{"compound": "Ti6PtGe2", "space_group": "P-62m", "system": "neutral Ti vacancy (13-fold site), 27-atom cell", "method": "PBEsol+DMFT", "largest lasting magnetic moment of any d shell in the paramagnetic regime [Bohr magnetons]": 0.267, "largest instantaneous d-shell moment m_inst [Bohr magnetons]": 1.671}
{"compound": "Ni4ZnO5", "space_group": "C2/m", "system": "(100) surface, 8.5 Å film", "method": "DFT-HSE06", "remark": "not the ground state; doubtful", "electron affinity [eV]": 7.00}